According to DFT-PBEsol, Cd2SSe(100) (Pmmn, #59) (thickness t = 9.7 Å) has a surface energy of 0.67 J/m2.

At the DFT-PBEsol level, Co4Ti5W(110) (P4/mmm, #123) (thickness t = 8.5 Å) shows a surface energy of 2.25 J/m2.

According to DFT-r2SCAN, the (010) surface of Y2Cr2C3 (C2/m) (6.7 Å film) has a surface energy of 2.18 J/m2.

At the mBEEF level, Nb3Si2(101) (P4/mbm, #127) (thickness t = 10.8 Å) (remark: doubtful: it includes the strain energy of another functional's geometry) shows a surface energy of 2.46 J/m2.

At the PET-OMat-S (machine-learned potential) level, the (010) surface of MgInBi (Pnma) (10.0 Å film) shows a surface energy of 0.33 J/m2.

At the HSEsol level, Ni2SeTe2(001) (P-1, #2) (thickness t = 14.9 Å) (remark: doubtful: it includes the strain energy of another functional's geometry) shows a surface energy of 0.22 J/m2.

At the vdW-DF3-opt1 level, the (110) surface of Ti2RuRh (Fm-3m) (6.5 Å film) (remark: doubtful: it includes the strain energy of another functional's geometry) shows a surface energy of 2.35 J/m2.

According to HISS, the (110) surface of Cr3CN (Cmcm) (7.9 Å film) (remark: doubtful: it includes the strain energy of another functional's geometry) has a surface energy of 2.56 J/m2.

According to DFT-PBEsol, the (001) surface of CoPTe (P213) (5.8 Å film) has a surface energy of 0.98 J/m2.

At the EAM (force field) level, Al2CoTi(11-20) (R-3m, #166) (thickness t = 6.9 Å) shows a surface energy of 1.31 J/m2.

According to DFT-PBEsol, In2MgPdPt2Zr3(010) (Amm2, #38) (thickness t = 13.1 Å) has a surface energy of 1.83 J/m2.

According to DFT-r2SCAN, CaNi4Sn2(101) (I4/mcm, #140) (thickness t = 10.9 Å) has a surface energy of 1.36 J/m2.

According to HSE12, HfInNTi(11-20) (P-3m1, #164) (thickness t = 7.9 Å) (remark: doubtful: it includes the strain energy of another functional's geometry) has a surface energy of 1.84 J/m2.

At the TM level, S4SeSr5(100) (C2/m, #12) (thickness t = 6.1 Å) (remark: doubtful: it includes the strain energy of another functional's geometry) shows a surface energy of 1.30 J/m2.

According to DFT-PBEsol, CoFeNi3(001) (Cmcm, #63) (thickness t = 13.9 Å) has a surface energy of 2.77 J/m2.

At the r2SCAN+SOC level, the (110) surface of Y4AgAl3 (P4/mmm) (10.0 Å film) (remark: doubtful: it includes the strain energy of another functional's geometry) shows a surface energy of 1.13 J/m2.

According to DFT-r2SCAN, Al4HfNi2Y(010) (Amm2, #38) (thickness t = 4.1 Å) has a surface energy of 1.88 J/m2.

According to DFT-r2SCAN, AuNi(110) (P4/nmm, #129) (thickness t = 8.0 Å) has a surface energy of 1.43 J/m2.

According to vdW-DF3-opt2, AlAs3BGa(100) (Imm2, #44) (thickness t = 3.8 Å) (remark: doubtful: it includes the strain energy of another functional's geometry) has a surface energy of 0.70 J/m2.

At the vdW-DF2 level, CoFe5Pt4(110) (Pmmm, #47) (thickness t = 8.6 Å) (remark: doubtful: it includes the strain energy of another functional's geometry) shows a surface energy of 1.26 J/m2.

According to rigid-ion Morse (force field), the (010) surface of Sr2SiO4 (Fddd) (12.7 Å film) has a surface energy of 0.92 J/m2.

At the MACE-MPA-0 (machine-learned potential) level, the (010) surface of W2Si (Fddd) (6.3 Å film) shows a surface energy of 2.43 J/m2.

At the MACE-MPA-0 (machine-learned potential) level, the (110) surface of PtNi5 (P4/mmm) (7.3 Å film) shows a surface energy of 2.51 J/m2.

According to DFT-HSE06, CuScY(110) (I4mm, #107) (thickness t = 9.4 Å) (remark: doubtful: it includes the strain energy of another functional's geometry) has a surface energy of 1.08 J/m2.